First-principles data

| Compound | Space group | System | Theory | Remark | Result |
|---|---|---|---|---|---|
| TaN | #187 | La diffusing by the vacancy mechanism, substitutional on the Ta site, paired with V_Ta | optB86b-vdW on r²SCAN geometries | not checked against measurements; may not be converged with the cell's size; a structure wasn't relaxed in its final electronic state | solute–vacancy binding energy (positive = attractive) 1.92 eV |
| N vacancy near the interface of SiO2 on Si3N4 (model 2) | - | at a depth of 1.2 Å in amorphous Si₃N₄ from interface 2, 3-fold coordinated by Si | HISS | one site in one model; the defect moves or rebonds away from this site; the same calculation in HSE06 missed its lab check | U_eff (q = 0) -1.55 eV |
| Al4Sb3As | P-43m | Li on Al's site, an ordered alloy | HSE06 | - | shortest Li–As separation, defect charge 0 2.42 angstrom; distance of the Li atom from the lattice site, charge 0 0.51 angstrom; shortest Li–As separation, defect charge -1 2.43 angstrom; distance of the Li atom from the lattice site, charge -1 0.23 angstrom; shortest Li–As separation, defect charge -2 2.47 angstrom; distance of the Li atom from the lattice site, charge -2 0.14 angstrom |
| diamond cubic Si | - | Cu–Sn complex (Cuᵢ–Sn_Si), charge 0, spin 1/2, about C2v symmetry, nucleus: Si with 4 Si at 2.36 Å, 4.71 Å from the atom with the most spin, mean of 2 alike | PBEsol on HSE06 geometries | probably depends on the cell's size | integrated spin magnetization in the atom's Voronoi volume 0.005 electrons |
| gas-phase reaction SiH[N(CH₃)₂]3 + GeH₄ → SiH₂[N(CH₃)₂]2 + GeH₃N(CH₃)₂ | - | - | transition-state theory with Eckart tunneling on r²SCAN-D4//ωB97X-D3(BJ) | not checked against measurements | log10 of the bimolecular rate constant in cm³/(molecule·s) at 100 °C (high-pressure limit) -33.0; log10 of the bimolecular rate constant in cm³/(molecule·s) at 200 °C (high-pressure limit) -29.1; log10 of the bimolecular rate constant in cm³/(molecule·s) at 300 °C (high-pressure limit) -26.5; log10 of the bimolecular rate constant in cm³/(molecule·s) at 400 °C (high-pressure limit) -24.6 |
| hydroxylated anatase TiO2(001), with 4.7 terminal OH per nm² | - | Ti atom (bonded to 4 Cl, and to O of the surface) of intact adsorbed TiCl4, coverage 0.78 per nm² | PBEsol ΔSCF on r²SCAN+rVV10 geometries | its lab check passed, but had no case like this; the real surface's full reconstruction is left out; a bond of the surface opens; less sure, as electrons probably drifted into a level that the hole pulls down; less sure for a transition metal in a compound | Ti 2p3/2 relative binding energy (substrate line set to zero) 0.12 eV |
| prereaction complex for the ligand exchange HfH₂I₂(g) + AlH₃(g) → HfH₃I(g) + AlH₂I(g) | - | spin multiplicity 1 | ωB97X-D3(BJ) | - | order of the additional hydrogen-aluminum bond between the two reacting species from Mayer analysis 0.53; Hirshfeld fragment charge (first reactant) -0.13 e |
| a-SiO₂ with a surface fluorine concentration of 4.1 at./nm² | - | etch step (*O)SiF3 + H(g) → *OH + SiF3(g) (H• breaking the last Si-O back bond, from the O side; once the site has reacted with 1 HF), reactive Si starting with F, F, F, O neighbours at 1.56, 1.57, 1.57, 1.61 Å, losing its 1.61 Å bond, 1.45 nm² simulation cell | r²SCAN+rVV10 | one patch of a glass that a learned potential made; one site of one small amorphous model; the surface is metastable, as it has a lower form | new O-H bond length in the product 0.97 angstrom |
| Ta | P42/mnm | interstitial Ni | optB86b-vdW on r²SCAN geometries | not checked against measurements | dissolution energy of Ni, referenced to bulk Ni 1.33 eV |
| hydrogenated amorphous silicon (a-Si:H) containing 10% hydrogen (H₁₂Si₁₀₈ supercell) | - | reaction Si-Si + HCl → Si-Cl + H-Si of one molecule with one Si-Si bond, representative 2.29 Å Si–Si bond, attacked Si with 1 H + 3 Si neighbours, leaving Si with 4 Si at 103°, 113°, 123° to the bond | r²SCAN+rVV10 | not checked against measurements; a learned potential made the glass; some cells of the glass have a lower form | pre-reaction complex (PRC) formation energy from the free gas molecule and the empty glass host 0.90 eV |
| a-Ga-Zn-O (cation ratio Ga:Zn = 2:1) | - | Ga atom (bonded to 4 O; 3.24 Å from the defect) at an O vacancy holding one H (charge +1; as H on metal; the missing O was bonded to 2 Ga and 1 Zn; nearest metals Zn at 1.9 Å, Ga at 2.0 Å, Ga at 2.5 Å, Ga at 3.1 Å and Ga at 3.2 Å) | LAK on r²SCAN geometries | such values missed their lab check; a learned potential made the glass | ⁷¹Ga C_Q 14.6 MHz |
| alpha-Ge | - | interstitial Ti, at the measured lattice, charge +1, spin 3/2, about Td symmetry, nucleus: Ge with 4 Ge at 2.45 Å, 6.19 Å from the atom with the most spin, mean of 12 alike | PBEsol on HSE06 geometries | the isotropic part lacks core polarization | isotropic ⁷³Ge hyperfine constant -2.22 MHz; ⁷³Ge anisotropic hf coupling A_aniso (A∥ = A_iso + 2A_aniso) -0.06 MHz |